Simulation summary

| compound | space group | system | method | ²⁷Al nuclear quadrupole coupling constant (NQCC) [MHz] | atomic spin population (Voronoi partitioning) [electrons] |
|---|---|---|---|---|---|
| wurtzite AlN | #186 | H in an interstitial position complexed with a Ti atom occupying an Al lattice site, charge -2, spin 1, about Cs symmetry, nucleus: Al with 4 N at 1.80 to 1.91 Å, 3.15 Å from the atom with the most spin, mean of 2 alike | PBEsol on HSE06 geometries | -5.90 | 0.014 |